First-principles data

Compound & System & Theory & Result \\
\hline
vapor-phase conversion of GaF$_3$ and SnCl$_4$ into GaClF$_2$ and SnCl$_3$F by exchange of ligands & - & ωB97X-D3(BJ) & distance between the Ga and F atoms of the reacting bond in the first reactant 1.73 Å; MBO(Ga–F) for the reacting bond in the first reactant 1.06; net charge on the Ga atom in reactant 1 by Hirshfeld partitioning 0.83 e; R_Sn–Cl (reacting bond in reactant 2) 2.28 Å; Mayer bond order of the reacting Sn-Cl bond in the second reactant 1.04; Hirshfeld charge of the tin atom in the second reactant 0.56 e \\
reactant complex for gas-phase abstraction from GaF$_3$ by SiCl$_3$ to give GaF$_2$ and SiCl$_3$F & spin multiplicity 2 & ωB97X-D3(BJ) & Ga-F bond length (bond that breaks during the reaction) 1.78 Å; Ga-F Mayer bond order (bond broken by the reaction) 0.83; Si–F distance (bond formed in the reaction) 2.53 Å; silicon-fluorine bond order from Mayer analysis for the bond that the reaction forms 0.14 \\